## PbRuTeO6 in #149, (11-20) facet, 7.9-Å-thick slab
DFT-PBEsol results
magnetization M: 0.07 μ_B/atom

## NaNpCO5 in Pmn21, (100) surface, 4.9 Å film
DFT-PBEsol results
magnetization M: 0.25 μ_B/atom

## Y5Rh2O12 in C2/m
optPBE-vdW results
magnetization M: 0.15 μ_B/atom

## Cu3GeO4, (010) surface slab, around 11 Å in thickness, indices relative to the ordered structure's axes, outermost O exchanged for S
DFT-PBEsol results
magnetization M: 0.05 μ_B/atom